When an yttrium substitutional on hafnium (YHf) in ferroelectric orthorhombic hafnium oxide (at the chemical potential limit most favorable to the defect) is calculated with r2SCAN with HSE06 band edges, the defect formation energy at the valence band maximum (q = +1) is 1.72 eV, the defect formation energy at the valence band maximum (q = 0) is 2.06 eV and the defect formation energy at the valence band maximum (q = -1) is 2.86 eV.

When a nickel-on-copper antisite (NiCu) in lapieite (CuNiSbS₃) is calculated with HSE06, the (0/+1) defect level above the top of the valence band is 0.76 eV and the (0/+1) defect level below the bottom of the conduction band is 0.66 eV.

When monoclinic Bi2 Ca1 Mn2 (1 0 0) in P2₁/m (terminated by Ca over 2 Bi, from the bulk band edges) is calculated with HSE06, the CBM depth below vacuum is 1.63 eV.

When monoclinic BaNpO₂(PO₄)·H₂O (0 1 1) in P2₁/c (terminated by H (out of OH) over O (out of OH), NpO₂ (out of NpO₂H), O, H (out of NpO₂H), H, H (out of OH), O (out of OH) and P, from the bulk band edges) is calculated with r²SCAN, the IP is 4.80 eV.

When a magnesium substitutional on lanthanum (MgLa) in tetragonal La1 P1 S4 in I4₁/acd (Wyckoff position 8a (0, 0.25, 0.38)) is calculated with DD-RSH-CAM (remark: further charges may be stable), the (-1/+1) defect level above the top of the valence band is 1.12 eV and the (-1/+1) defect level below the bottom of the conduction band is 2.98 eV.

We ran r²SCAN on Sbᵢ migration in AlAs (aluminum arsenide) (-1 charge state) (remark: In r2SCAN a form with the displaced host atom further from the guest, or the host further rearranged, lies up to 0.6 eV below the lowest compact form) and found that its barrier to long-range migration in three dimensions is 0.70 eV.

We ran r²SCAN on a chemically disordered alloy of Gd₀.₂₅Y₀.₇₅NbO₄ in C2/c and found that its ΔH_mix is 0.5 meV/atom, its regular-solution coefficient of the mixing energy is 0.017 eV per shared site, its density is 5.86 g/cm3 and its deviation from Vegard's law, (V − V_Vegard)/V_Vegard is 0.0 %.

We ran r2SCAN with HSE06 band edges on Ag vacancy in AgZnGaS3 in Cm (in the growth that favours it most) (remark: further charges may be stable) and found that its defect formation energy at the valence band maximum (q = +1) is 1.08 eV and its defect formation energy at the valence band maximum (q = -1) is 1.06 eV.

We ran r²SCAN on a neutral missing strontium atom (VSr) in orthorhombic SrO₂ (strontium peroxide) in Pnma (Sr-rich conditions) and found that its ΔE_f without atomic relaxation is 8.79 eV and its ΔM_tot is 2 μB.

When monoclinic Ba1 Mn1 O7 P2 (0 0 1) in P2₁/c (terminated by O over Ba) is calculated with r2SCAN+U, the m_loc of the uppermost Mn sites is 4.02 μB.

When Mg on Al's site next to Sc on Al's site in wurtzite AlN in P63mc is calculated with r²SCAN, the (-1/0) defect level above the top of the valence band is 0.33 eV.

We ran r²SCAN on orthorhombic Al1 Au1 Dy1 (1 0 0) in Pnma (terminated by Dy over Al) and found that its work function is 2.63 eV.

We ran r²SCAN on a neutral missing gadolinium atom (VGd) in anti-ThCr2Si2-type Gd₂BiO₂ (Gd-rich conditions) and found that its formation enthalpy is 6.86 eV.

We ran r²SCAN on the (0 0 1) surface of monoclinic SrCaSiO₄ (calcium strontium orthosilicate) in P2₁/m (terminated by Sr over O) and found that its γ_surf is 0.86 J m-2.

We ran r²SCAN on the (101) surface of ScTaRu2 in P4/mmm (ending in Sc over Ru and, on the other side, ending in Ru over Ta) and found that its mean specific surface energy is 2.80 J m-2 and its average tensile surface stress (τ_11 + τ_22)/2 is 1.9 N/m.

We ran r²SCAN on body-centered cubic rubidium (1 0 0) (terminated by Rb over Rb) and found that its tensile surface stress τ averaged over in-plane directions is 0.1 N/m.